Computed values

| formula | symmetry | case | theory | change in total relaxation volume on association of the two defects [Å3] | maximum displacement d_max of the host atoms [Å] | partial charge on tantalum from Bader analysis [e] | shortest tantalum-molybdenum distance [Å] | displacement of Ta from the ideal lattice site [Å] | partial charge on hydrogen from Bader analysis [e] |
|---|---|---|---|---|---|---|---|---|---|
| Mo | Im-3m, #229 | substitutional-interstitial Ta-H pair (Ta on the Mo site), 108-site supercell, pair separation 2.85 Å, 2 common host neighbors, H coordinated by 4 Mo | r2SCAN | 0.0 | 0.08 | 0.62 | 2.75 | 0.01 | -0.53 |